When inward diffusion of O at the Al-terminated γ-TiAl(110) surface (indices of the four-atom cell, the most weakly bound atom of an adsorbed layer of 10.2 O atoms/nm² (7 per cell), with the others left on the surface, from its most stable site up to 2.15 Å deep to that 2.15 to 5 Å deep) is calculated with rev-vdW-DF2 + harmonic transition-state theory (remark: not checked against measurements; metastable, as a structure with another adatom moved lies lower), the lg(k/s⁻¹) at 200 °C is -0.3, the lg(k/s⁻¹) at 300 °C is 2.0 and the lg(k/s⁻¹) at 400 °C is 3.6.